Within r2SCAN+rVV10, Li3YSb2 [P-3m1, #164] is found to have a density ρ of 4.64 g/cm3, a formation energy ΔEcp relative to the most competing phases of -19 meV/atom and a crystal binding energy relative to isolated atoms of 3.44 eV per atom.
Within a photodiode's simulation (drift-diffusion, with HSE06's gap and AMSET on r2SCAN's bands), InSiSe3 [R-3, #148] (wavelength: 470, thickness: 400, diameter: 20, bias: 0.8, gap: HSE06, bands: semilocal) is found to have a bandwidth (BW) as a photodiode of 26.30 GHz, a quantum efficiency η at λ = 470 nm of 99 %, a bandwidth × quantum efficiency of 26.09 GHz and a saturation photocurrent per unit area of 6077.8 A/cm².
Within r2SCAN+rVV10, PdIn [P63/mmc, #194] is found to have a shear modulus of elasticity of 16 GPa and a Young's modulus of 47 GPa.
Within r2SCAN+rVV10, LiSr6CoTa4O18 (0001) [P-3, #147] (no spin) is found to have an E_surf of 0.92 J m⁻².
Pd6ThO8 [Fm-3m, #225] was studied in SCAN, where its calculated bandgap equals 1.33 eV.
Within r2SCAN+rVV10, the (10-17) surface of KZn4As2P [R-3m] (remark: may be polar) is found to have an E_surf of 0.55 J m⁻².
Within DFT-r2SCAN, YScTe2SeS [P1, #1] is found to have a density ρ of 5.12 g/cm3, a formation energy ΔEcp relative to the most competing phases of 103 meV/atom and a crystal binding energy relative to isolated atoms of 4.59 eV per atom.
Within r2SCAN+U, Li2CrO3 [C2/c] is found to have a shear modulus of elasticity of 104 GPa and a Young's modulus of 249 GPa.